Within SOGGA, monoclinic Co2Pt5Ni3 (#12) is found to have a net magnetic moment μ of 0.79 μ_B/atom.

tetragonal Sr2NiH5 (100) (#107) (film 7.8 angstroms in thickness) was studied in HSE06, where its vacuum work function equals 2.28 eV.

Within PBEsol, rhombohedral Ga3AlP2Sb2 (#160) is found to have a density of electronic states g(E) within roughly 0.4 eV on either side of the Fermi level of 0.063 states/eV per atom.

tetragonal Sc5As4S (#87) was studied in HISS, where its density of electronic states g(E) within roughly 0.4 eV on either side of the Fermi level equals 0.183 states/eV per atom.

Within r²SCAN, Sr incorporated on the Hf sublattice in CdI2-type hafnium ditelluride (substituted fraction x = 1/9) is found to have a density of electronic states g(E) within roughly 0.4 eV on either side of the Fermi level of 0.273 states/eV per atom.

Within HSE12, orthorhombic La3Pd (110) (#63) (film 3.7 angstroms in thickness) is found to have a vacuum work function of 2.53 eV.

Within rMS-RPBEl, the neutral O interstitial in tetragonal SrZnSbF (#129) (32-atom host supercell, chemical potentials taken from the elemental phases) (remark: doubtful: it includes the strain energy of another functional's geometry) is found to have a formation enthalpy of -1.61 eV.

A two-dimensional crystal of monoclinic silver chromium thiophosphate (#13) (1 ML) was studied in HSE06 (remark: not the ground state), where its average electron effective mass equals 1.05 m_e.

tetragonal Ti2Si (100) (#140) (film 6.1 angstroms in thickness) was studied in HSE06 (remark: doubtful: it includes the strain energy of another functional's geometry), where its surface energy σ equals 2.93 J/m2.

Within MACE-MPA-0+D3(BJ) (machine-learned potential), Cl incorporated on the S sublattice (site 1 of 3) in triclinic HfSnS3Se (#2) (substituted fraction x = 1/12) is found to have a substitution energy E_sub of -0.30 eV.

triclinic Ga4Al2AsSb5 (#1) was studied in HLE16, where its calculated widest DOS gap near the Fermi level EF equals 0.460 eV and its calculated energy separation between the highest filled and lowest empty states equals 0.460 eV.

Within PET-MAD-S 1.6 (machine-learned potential), a neutral Sb-on-Au antisite (next to 5 In and 3 Sb) in monoclinic Au4In3Sn3Sb2 (#8) (36-atom host supercell, chemical potentials taken from the elemental phases) (remark: doubtful) is found to have a formation enthalpy of 1.30 eV.

orthorhombic NaSi3Ge3 (#36) was studied in MACE-MPA-0 (machine-learned potential) (remark: doubtful: it relaxed to a cell whose proportions differ from the given one's by over 8%), where its formation energy from the elements equals 0.01 eV/atom.

Al incorporated on the Ge sublattice in monoclinic GeSi8C (#8) (substituted fraction x = 1/4) was studied in r²SCAN, where its unit cell dimension a equals 19.43 Å, its cell parameter along the b axis equals 3.660 Å, its unit cell dimension c equals 5.286 Å, its average distance from the dopant site to its 4 nearest neighbors equals 2.412 Å and its relative change in volume per atom equals 0.294 %.

monoclinic In3Ga2Sn2 (100) (#12) (film 10.2 angstroms in thickness) was studied in PBEsol+D3(BJ), where its vacuum work function equals 4.00 eV.

Within rVV10, Li incorporated on the Ti sublattice in monoclinic ZrTiTe4 (#10) (substituted fraction x = 1/4) is found to have a substitution energy E_sub of 1.26 eV.

Within r²SCAN+rVV10, a neutral I-site vacancy (site 1 of 4) in monoclinic CdI3 (#5) (simulation box of 32 atoms) is found to have a calculated widest DOS gap near the Fermi level EF of 1.191 eV and a calculated energy separation between the highest filled and lowest empty states of 0.000 eV.

Within HSE06, tetragonal Na2CdSiSe4 (100) (#82) (film 13.4 angstroms in thickness) is found to have an ionization potential (IP) of 6.25 eV.

Within PBEsol, rhombohedral YNi2Ga (#166) is found to have a θD from elastic constants of 333.4 K.

Within r²SCAN+rVV10, a neutral Nb-on-Hf antisite in AlHfNbO6 (P42nm) (36-atom cell) is found to have a total magnetization of the cell of 1 μ_B and a max. atomic spin moment ms of 0.301 μ_B.

A neutral Li interstitial in SnSi7C2 (Cm) (30-atom cell, from the pure elements) was studied in rev-vdW-DF2 (remark: doubtful: it includes the strain energy of another functional's geometry), where its formation enthalpy equals 0.51 eV.

Within HSE06, Ni incorporated on the Pd sublattice (site 1 of 2) in D022 Pd3In (substituted fraction x = 1/24) is found to have a substitution energy E_sub of 0.87 eV.

tetragonal Hf2Co6B (#123) was studied in PBEsol, where its density of electronic states g(E) within roughly 0.4 eV on either side of the Fermi level equals 0.906 states/eV per atom, its spin polarization near the Fermi level equals -37.36 % and its max. atomic spin moment ms equals 0.650 μ_B.

A neutral Ta-site vacancy in rhombohedral TaNb2WC3 (#160) (28-atom host supercell, chemical potentials taken from the elemental phases) was studied in MS1 (remark: doubtful: it includes the strain energy of another functional's geometry), where its formation enthalpy equals 3.98 eV.

Pb4Hg4Se7S (P3m1) was studied in r²SCAN, where its average electron effective mass equals 0.15 m_e.

Within PBEsol, a neutral Ti vacancy in a sheet of Ti2CF2 (45-atom cell) (remark: doubtful) is found to have a vacuum work function of 5.26 eV.

Within r²SCAN, orthorhombic Sr3LiPd3 (#63) is found to have a density of electronic states g(E) within roughly 0.4 eV on either side of the Fermi level of 0.404 states/eV per atom, a VRH shear modulus G of 19.27 GPa, an E_VRH of 50.41 GPa, a ν (Hill average) of 0.308, a polycrystalline longitudinal sound velocity of 3.551 km s⁻¹ and an isotropic aggregate VS of 1.870 km s⁻¹.

Within r²SCAN, beta-RbCrCl3 (100) (#12) (film 18.0 angstroms in thickness) (remark: not the ground state) is found to have an ionization potential (IP) of 3.80 eV.

Within SevenNet-l3i5 (machine-learned potential), hexagonal Hf2Co3Al (#194) is found to have a formation energy from the elements of -0.52 eV/atom.

A thin (110)-oriented layer of Ir2Co (thickness ≈ 9 Å, indexed as {100} in the underlying cubic cell) was studied in PBEsol+DMFT, where its largest long-lived d-shell local moment in the paramagnetic state equals 0.767 μ_B, its largest unscreened (instantaneous) d-shell local moment equals 1.651 μ_B and its m*/m_band equals 1.536.

Li substituting for Zn in YHfZn2 (P4/mmm) (1 in 16) was studied in r²SCAN+rVV10, where its density of electronic states g(E) within roughly 0.4 eV on either side of the Fermi level equals 0.662 states/eV per atom.

Within HSE06, trigonal HgAlSCl (11-20) (#156) (film 5.4 angstroms in thickness) is found to have an ionization potential (IP) of 6.92 eV.